Simulation summary

rev-vdW-DF2 run on Ta(HF)N adsorbed on N-terminated ε-TaN(10-11) (remark: some starts fell apart, so it may be short-lived) finished: d_min(Ta–N), adsorbate Ta to surface N = 2.04 angstrom, d_min(Ta_ads-Ta_surf) = 2.82 angstrom, d_min(N–Ta), adsorbate N to surface Ta = 2.02 angstrom, Ta-F bond length of the adsorbed species = 2.29 angstrom, F-H bond length of the adsorbed species = 1.02 angstrom, Ta-N bond length of the adsorbed species = 1.90 angstrom